Computed values

Pt2Si (I4/mmm), interstitial B / r²SCAN / single-atom boron binding energy in the host -2.62 eV / change in cell volume induced by one extra boron atom 19.0 Å³ / Δμ_tot of the cell upon incorporation of a single B atom 0.00 μB
AuCu3-type YPt3, B interstitial / r²SCAN / single-atom boron binding energy in the host 1.85 eV / change in cell volume induced by one extra boron atom 9.0 Å³ / Δμ_tot of the cell upon incorporation of a single B atom 0.00 μB
Pd5AuGe (P4/mmm), interstitial B / r²SCAN (remark: in a cell of 14 atoms) / single-atom boron binding energy in the host 0.26 eV / change in cell volume induced by one extra boron atom 9.7 Å³
Y8Ir3Pd21 (Fm-3m, no. 225), B interstitial / r²SCAN / single-atom boron binding energy in the host 2.70 eV / change in cell volume induced by one extra boron atom 6.7 Å³ / Δμ_tot of the cell upon incorporation of a single B atom 0.00 μB
Pt5Cd3 (I4/mmm, no. 139), B interstitial / r²SCAN / single-atom boron binding energy in the host 1.00 eV / change in cell volume induced by one extra boron atom 10.5 Å³ / Δμ_tot of the cell upon incorporation of a single B atom 0.00 μB
Y4Rh3Pt9 (Pm-3n, no. 223), B interstitial / r²SCAN / single-atom boron binding energy in the host 2.14 eV / change in cell volume induced by one extra boron atom 7.3 Å³ / Δμ_tot of the cell upon incorporation of a single B atom 0.00 μB
CaMgPt6 (Fm-3m, no. 225), B interstitial / r²SCAN / single-atom boron binding energy in the host 1.53 eV / change in cell volume induced by one extra boron atom 10.2 Å³ / Δμ_tot of the cell upon incorporation of a single B atom 0.00 μB